Computed values

Crystal	Space group	Case	Theory	Remark	Result	observed
BaHfAs₂O₈	C2/m, no. 12	-	MACE-MPA-0 (machine-learned potential)	-	GH 32.56 GPa; Hill-averaged Young's modulus 80.88 GPa; Hill-averaged Poisson ratio 0.242; longitudinal wave velocity of the polycrystalline aggregate 4.413 km/s; transverse sound velocity vt of the polycrystalline aggregate 2.574 km/s; Debye temperature from elastic wave velocities 332.4 K	-
scandium tungsten nitride (ScWN₃)	C2/m, no. 12	-	MACE-MPA-0 (machine-learned potential)	doubtful: it relaxed to a cell whose proportions differ from the given one's by over 8%	GH 57.94 GPa; Hill-averaged Young's modulus 151.7 GPa; Hill-averaged Poisson ratio 0.309; longitudinal wave velocity of the polycrystalline aggregate 5.565 km/s; transverse sound velocity vt of the polycrystalline aggregate 2.925 km/s; Debye temperature from elastic wave velocities 411.2 K	-
FeCo₃Pd intermetallic	P1, no. 1	P1 configuration	EAM (force field)	-	GH 48.51 GPa; Hill-averaged Young's modulus 132.6 GPa; highest zone-center phonon frequency of the computed cell 280.1 cm⁻¹; configurational energy (Cm ordering taken as zero) 0.718 meV/atom; Hill-averaged Poisson ratio 0.367; longitudinal wave velocity of the polycrystalline aggregate 4.978 km/s	-
SnSi₃Te₈	C2, no. 5	-	MACE-MPA-0 (machine-learned potential)	-	GH 7.36 GPa; Hill-averaged Young's modulus 18.65 GPa; Hill-averaged Poisson ratio 0.266; longitudinal wave velocity of the polycrystalline aggregate 2.220 km/s; transverse sound velocity vt of the polycrystalline aggregate 1.253 km/s; Debye temperature from elastic wave velocities 125.6 K	-
Ta₄MgC₂As	P-6m2, no. 187	-	PET-OMat-S (machine-learned potential)	-	GH 91.57 GPa; Hill-averaged Young's modulus 225.2 GPa; elastic tensor component C11 273.8 GPa; elastic tensor component C12 64.96 GPa; elastic tensor component C13 82.99 GPa; elastic tensor component C33 241.8 GPa	-
calcium zinc oxide (Ca₄ZnO₅)	I4, no. 79	-	MACE-MPA-0 (machine-learned potential)	-	GH 61.62 GPa; Hill-averaged Young's modulus 153.8 GPa; elastic tensor component C11 188.9 GPa; elastic tensor component C12 79.31 GPa; elastic tensor component C13 57.17 GPa; elastic tensor component C33 158.3 GPa	-
LiTaO3	R-3c	-	SevenNet-l3i5 (machine-learned potential)	-	GH 89.50 GPa; Hill-averaged Young's modulus 224.4 GPa; elastic tensor component C11 274.5 GPa; elastic tensor component C12 76.92 GPa; elastic tensor component C13 104.3 GPa; elastic tensor component C33 247.7 GPa	LiTaO3 (R3c): Young's modulus 200 GPa (approximate value); LiTaO3 (trigonal, R3c): shear modulus 92.02 GPa (298 K, Hill average of single-crystal elastic constants)
BaCaIn₂Bi₄ intermetallic	Imma, no. 74	-	PET-OMAD-S (machine-learned potential)	-	GH 9.00 GPa; Hill-averaged Young's modulus 24.94 GPa; Hill-averaged Poisson ratio 0.385; longitudinal wave velocity of the polycrystalline aggregate 2.389 km/s; transverse sound velocity vt of the polycrystalline aggregate 1.033 km/s; Debye temperature from elastic wave velocities 111.1 K	-
Hf4ZrAg5	P4/mmm	-	PBEsol	-	GH 26.04 GPa; Hill-averaged Young's modulus 72.91 GPa; elastic tensor component C11 125.1 GPa; elastic tensor component C12 117.0 GPa; elastic tensor component C13 113.5 GPa; elastic tensor component C33 172.3 GPa	-
InAl₇As₇Sb	Cm, no. 8	-	PET-OMat-S (machine-learned potential)	-	GH 35.84 GPa; Hill-averaged Young's modulus 90.14 GPa; Hill-averaged Poisson ratio 0.258; Vickers hardness HV from an empirical formula 5.412 GPa; longitudinal wave velocity of the polycrystalline aggregate 5.271 km/s; transverse sound velocity vt of the polycrystalline aggregate 3.013 km/s	-
CaTiSeO6	P312	-	PBEsol	-	GH 52.84 GPa; Hill-averaged Young's modulus 137.3 GPa; elastic tensor component C11 254.3 GPa; elastic tensor component C12 126.5 GPa; elastic tensor component C13 58.10 GPa	-
La₃Cu₄Al₄ intermetallic	I-43m, no. 217	-	SevenNet-l3i5 (machine-learned potential)	-	GH 22.35 GPa; Hill-averaged Young's modulus 60.70 GPa; elastic tensor component C11 99.98 GPa; elastic tensor component C12 56.68 GPa; elastic tensor component C44 22.83 GPa; Hill-averaged Poisson ratio 0.358	-
manganese zinc fluoride (MnZnF₄)	P-1, no. 2	-	PBEsol	not the ground state	GH 27.56 GPa; Hill-averaged Young's modulus 75.10 GPa; highest zone-center phonon frequency of the computed cell 473.4 cm⁻¹; largest single-site spin moment (m_max) 4.327 Bohr magnetons; configurational energy (Pnc2 ordering taken as zero) 1.213 meV/atom; Hill-averaged Poisson ratio 0.363	-
Hf₂CrNi intermetallic	P4/mmm, no. 123	-	SevenNet-0 (machine-learned potential)	-	GH 28.74 GPa; Hill-averaged Young's modulus 81.30 GPa; elastic tensor component C11 237.8 GPa; elastic tensor component C12 123.6 GPa; elastic tensor component C13 124.3 GPa; elastic tensor component C33 207.6 GPa	-
magnesium aluminum hafnium oxide (MgAl₂HfO₆)	R3, no. 146	-	SevenNet-l3i5 (machine-learned potential)	-	GH 94.52 GPa; Hill-averaged Young's modulus 241.1 GPa; elastic tensor component C11 345.7 GPa; elastic tensor component C12 152.7 GPa; elastic tensor component C13 93.96 GPa; elastic tensor component C33 267.6 GPa	-
Ag2Mn2TiSe6	P-31m	-	MACE-MPA-0 (machine-learned potential)	-	GH 8.01 GPa; Hill-averaged Young's modulus 22.88 GPa; elastic tensor component C11 75.54 GPa; elastic tensor component C12 46.77 GPa; elastic tensor component C13 46.17 GPa; elastic tensor component C33 56.28 GPa	-
In₂PAs	P3m1, no. 156	-	r²SCAN	-	GH 31.21 GPa; Hill-averaged Young's modulus 80.25 GPa; elastic tensor component C11 107.8 GPa; elastic tensor component C12 45.35 GPa; elastic tensor component C13 32.58 GPa	-
RhSeBr	P3m1, no. 156	-	LDA	-	GH 19.56 GPa; Hill-averaged Young's modulus 50.28 GPa; elastic tensor component C11 115.0 GPa; elastic tensor component C12 37.28 GPa; elastic tensor component C13 25.31 GPa	-
SrLaRu2Pb2	P4mm	-	HSE06	-	GH 27.97 GPa; Hill-averaged Young's modulus 71.82 GPa; elastic tensor component C11 126.1 GPa; elastic tensor component C12 49.15 GPa; elastic tensor component C13 27.27 GPa; elastic tensor component C33 69.22 GPa	-
silver selenide (Ag₂Se₃)	Fdd2, no. 43	-	PBEsol	-	GH 10.34 GPa; Hill-averaged Young's modulus 28.63 GPa; Hill-averaged Poisson ratio 0.384; longitudinal wave velocity of the polycrystalline aggregate 2.955 km/s; transverse sound velocity vt of the polycrystalline aggregate 1.283 km/s; Debye temperature from elastic wave velocities 149.7 K	-
Hf5AlC2	P-6m2	-	PET-OMat-S (machine-learned potential)	-	GH 77.74 GPa; Hill-averaged Young's modulus 193.5 GPa; elastic tensor component C11 249.9 GPa; elastic tensor component C12 71.35 GPa; elastic tensor component C13 64.60 GPa; elastic tensor component C33 235.8 GPa	-
GaAl₄BP₆	Cm, no. 8	-	MACE-MPA-0 (machine-learned potential)	-	GH 40.62 GPa; Hill-averaged Young's modulus 105.8 GPa; Hill-averaged Poisson ratio 0.302; Vickers hardness HV from an empirical formula 6.134 GPa; longitudinal wave velocity of the polycrystalline aggregate 7.312 km/s; transverse sound velocity vt of the polycrystalline aggregate 3.897 km/s	-
Co₄PtFe₄ intermetallic	I4/mmm, no. 139	-	MACE-MPA-0 (machine-learned potential)	-	GH 59.53 GPa; Hill-averaged Young's modulus 159.9 GPa; elastic tensor component C11 282.9 GPa; elastic tensor component C12 67.03 GPa; elastic tensor component C13 159.4 GPa; elastic tensor component C33 187.4 GPa	-
RuGa intermetallic	Immm, no. 71	-	r²SCAN	doubtful	GH 75.60 GPa; Hill-averaged Young's modulus 201.7 GPa; Hill-averaged Poisson ratio 0.334; longitudinal wave velocity of the polycrystalline aggregate 5.515 km/s; transverse sound velocity vt of the polycrystalline aggregate 2.755 km/s; Debye temperature from elastic wave velocities 379.7 K	-
HfV3O6	R-3	-	PET-OMat-S (machine-learned potential)	-	GH 56.59 GPa; Hill-averaged Young's modulus 150.8 GPa; elastic tensor component C11 222.0 GPa; elastic tensor component C12 117.1 GPa; elastic tensor component C13 113.4 GPa; elastic tensor component C33 216.5 GPa	-
Mn₃NiAl₄ intermetallic	C2/m, no. 12	-	PET-OMat-S (machine-learned potential)	doubtful: it relaxed to a cell whose proportions differ from the given one's by over 8%	GH 60.90 GPa; Hill-averaged Young's modulus 155.9 GPa; highest zone-center phonon frequency of the computed cell 377.4 cm⁻¹; Hill-averaged Poisson ratio 0.280; longitudinal wave velocity of the polycrystalline aggregate 6.082 km/s; transverse sound velocity vt of the polycrystalline aggregate 3.360 km/s	-
Al₃PAs₂	I-4m2, no. 119	-	GFN1-xTB (tight binding)	-	GH 31.25 GPa; Hill-averaged Young's modulus 81.35 GPa; elastic tensor component C11 118.0 GPa; elastic tensor component C12 32.18 GPa; elastic tensor component C13 54.66 GPa; elastic tensor component C33 95.29 GPa	-
Hf₅MnRh₄ intermetallic	P4/mmm, no. 123	-	PET-OMat-S (machine-learned potential)	-	GH 49.65 GPa; Hill-averaged Young's modulus 136.1 GPa; elastic tensor component C11 224.5 GPa; elastic tensor component C12 147.3 GPa; elastic tensor component C13 148.7 GPa; elastic tensor component C33 244.8 GPa	-
cesium copper selenide (CsCuSe)	Cmcm, no. 63	-	PET-MAD-S 1.6+D3(BJ) (machine-learned potential)	-	GH 7.01 GPa; Hill-averaged Young's modulus 18.42 GPa; Hill-averaged Poisson ratio 0.314; longitudinal wave velocity of the polycrystalline aggregate 2.457 km/s; transverse sound velocity vt of the polycrystalline aggregate 1.280 km/s; Debye temperature from elastic wave velocities 129.6 K	-
Cd₄MgS₄Te	Imm2, no. 44	-	PET-OMAD-S (machine-learned potential)	-	GH 16.47 GPa; Hill-averaged Young's modulus 44.92 GPa; Hill-averaged Poisson ratio 0.363; longitudinal wave velocity of the polycrystalline aggregate 4.057 km/s; transverse sound velocity vt of the polycrystalline aggregate 1.879 km/s; Debye temperature from elastic wave velocities 212.7 K	-
cesium aluminum sulfide (CsAlS₂)	C2/c, no. 15	same cell size and shape as CsAlSe₂	r²SCAN	-	GH 6.28 GPa; Hill-averaged Young's modulus 15.51 GPa; Hill-averaged Poisson ratio 0.235; longitudinal wave velocity of the polycrystalline aggregate 2.604 km/s; transverse sound velocity vt of the polycrystalline aggregate 1.533 km/s	-
Ir₂Cu₃Al₃ intermetallic	P3m1, no. 156	-	PET-OMAD-S (machine-learned potential)	-	GH 28.01 GPa; Hill-averaged Young's modulus 79.07 GPa; elastic tensor component C11 235.8 GPa; elastic tensor component C12 115.3 GPa; elastic tensor component C13 138.0 GPa; elastic tensor component C33 143.3 GPa	-